{"compound": "Ru(0001), with a quarter layer of O in hcp hollows (2×2)", "system": "Ti atom (bonded to 4 F, and to O of the surface) of intact adsorbed TiF4, coverage 0.99 per nm²", "method": "r²SCAN+rVV10", "remark": "a bond of the surface opens", "shortest Ti–F bond length [Å]": 1.75, "largest bonded Ti–F distance [Å]": 1.98, "adsorbate–surface Ti–O bond length [Å]": 1.87, "perpendicular height above the outermost heavy atom of the adsorbate-free substrate [Å]": 1.5}
{"compound": "fluorinated anatase TiO2(101) slab with F densities of 5.2 nm⁻² (terminal) and 5.2 nm⁻² (bridging)", "system": "surface Ti atom (bonded to 2 F and 4 O, and to O of the adsorbate; 1.4 Å below the adsorbate-free surface's top heavy atom) beside intact adsorbed iPrOH, adsorbed at an areal density of 0.86/nm²", "method": "r²SCAN+rVV10", "shortest Ti–F bond length [Å]": 1.76, "largest bonded Ti–F distance [Å]": 1.96, "shortest Ti–O bond length [Å]": 1.89, "largest bonded Ti–O distance [Å]": 2.23, "Ti–O bond length to the adsorbate [Å]": 2.15}